{"compound": "RbScS2", "space_group": "R-3m", "method": "r2SCAN", "ion-clamped dielectric constant (r²SCAN)": 5.14}
{"compound": "tetragonal Na3PS4", "method": "r2SCAN", "ion-clamped dielectric constant (r²SCAN)": 3.94}
{"compound": "NaH2BCO5", "space_group": "P-1", "method": "r2SCAN", "ion-clamped dielectric constant (r²SCAN)": 2.38}
{"compound": "SrP2O6", "space_group": "Cc", "method": "r2SCAN", "ion-clamped dielectric constant (r²SCAN)": 2.49}
{"compound": "RbSnBr3", "space_group": "R3c", "method": "r2SCAN", "ion-clamped dielectric constant (r²SCAN)": 4.19}
{"compound": "CsKCdO2", "space_group": "P2_1/c", "method": "r2SCAN", "ion-clamped dielectric constant (r²SCAN)": 3.59}
{"compound": "Li2MgF4", "space_group": "R3m", "method": "r2SCAN", "ion-clamped dielectric constant (r²SCAN)": 1.93}
{"compound": "BeB2O4", "space_group": "I-4", "method": "r2SCAN", "ion-clamped dielectric constant (r²SCAN)": 2.98}
{"compound": "Ba2TaO3N", "space_group": "Pnma", "method": "r2SCAN", "ion-clamped dielectric constant (r²SCAN)": 3.81}
{"compound": "HfOSe", "space_group": "P4/nmm", "method": "r2SCAN", "ion-clamped dielectric constant (r²SCAN)": 9.95}
{"compound": "Tl3TaS4", "space_group": "I-43m", "method": "r2SCAN", "ion-clamped dielectric constant (r²SCAN)": 6.39}
{"compound": "NaZnP", "space_group": "P4/nmm", "method": "r2SCAN", "ion-clamped dielectric constant (r²SCAN)": 7.86}